Simulation summary

NaAgTa2N4 in P1, at 2 GPa; DFT-r2SCAN; longest distance from Na to its first shell of neighbours: 2.401 Å; change in volume: -1.984 %
Ti-W-Al compound TiWAl₆ in C2/m, ε_[100] = -1%, uniaxial; DFT-r2SCAN; volume: 15 Å³ per atom
cerium telluride (Ce₃Te₄) in I4̄3d; DFT-HSE06; net magnetic moment: 0.6 μB per atom
lead tin magnesium telluride (PbSnMgTe₃) in Imm2, under biaxial strain of +3% in the (100) plane; SCAN0; theoretical band gap: 1.0 eV
BaSiF₆ in R3̄; DFT-PBEsol (remark: without LO-TO splitting); highest zone-center phonon frequency: 726 cm⁻¹
ScVNO in P4/mmm; PET-OMat-S (machine-learned potential); shear modulus (Hill average): 109.1 GPa; Young's modulus (Hill average): 273.9 GPa; highest zone-centre vibration of the computed cell: 486.8 cm⁻¹; Poisson's ratio (Hill average): 0.255; longitudinal speed of sound in a polycrystal: 8.376 km/s; transverse speed of sound in a polycrystal: 4.804 km/s
Zn₂Sn₂SiO₈ in C2/m; DFT-PBEsol; mean electron effective mass: 0.28 electron masses
aluminum sulfide (Al₃S₄) in C2/m; DFT-PBEsol; density of states within about 0.2 eV of the Fermi level: 0.197 states/eV per atom
2H-NbSe2 in P63/mmc; HSE06+D3(BJ) (remark: doubtful: a label or description may not fit the structure that was computed); formation energy: -1.0 eV per atom
Fe-Mn compound Fe₂Mn in C2/m, ε_[010] = -1.5%, uniaxial; DFT-PBEsol; volume: 10 Å³ per atom
Co4NiCu3 in R-3m; TM (remark: doubtful: it includes the strain energy of another functional's geometry); formation energy: 0.1 eV per atom
cubic spinel ZnGa₂O₄; DFT-r2SCAN; mean electron effective mass: 0.26 electron masses
Cr-Mo-Zn compound Cr₂MoZn₁₂ in I4/m; PET-OMat-S (machine-learned potential); elastic constant C11: 118.4 GPa; elastic constant C12: 53.58 GPa; elastic constant C13: 69.20 GPa; elastic constant C33: 125.0 GPa; elastic constant C44: 49.23 GPa
Nb-Ru-Fe-In compound NbRuFeIn in F4̄3m, under biaxial strain of +3% in the (001) plane; DFT (LDA); density of states within about 0.2 eV of the Fermi level: 0.333 states/eV per atom; mean Fermi velocity: 1.993 10⁵ m/s
hafnium ruthenium carbide (HfRu₃C) in Pm3̄m; WC; volume: 13 Å³ per atom
Al₆AsP₅ in Cm, ε_[001] = -1%, uniaxial; DFT-r2SCAN; hole mass (harmonic mean over directions): 0.381 m_e; energy relative to the unstrained cell: 0.907 meV/atom; uniaxial stress, positive in tension: -1.357 GPa
indium bromide (InBr₃), two-dimensional crystal; HSEsol; electron affinity: 4.1 eV
C₆H₆S₆ in P2₁/c, [010] axis strained by +2.4%, remaining dimensions unchanged; rVV10; mean electron effective mass: 1.59 electron masses
RuSi2 in Pnnm, on the lattice of CoSi2; DFT-r2SCAN; theoretical band gap: 0.0 eV
C7H5N in Pc; DFT (LDA); mean electron effective mass: 2.33 electron masses
Cd-Cu compound Cd₅Cu in Pmmm; DFT-PBEsol; theoretical band gap: 0.0 eV
Pt-Co-Al compound Pt₂CoAl₄ in P4/mmm; MS1; net magnetic moment: 0.2 μB per atom
vanadium nickel antimonide (VNiSb) in P6₃/mmc; DFT-PBEsol; Poisson's ratio (Hill average): 0.339; longitudinal speed of sound in a polycrystal: 5.259 km/s; transverse speed of sound in a polycrystal: 2.597 km/s; elastic Debye temperature: 356.1 K
Cu2HgSnTe4 in I-42m, +2.4% uniaxial strain along [001]; DFT-HSE06; theoretical smallest direct gap: 0.321 eV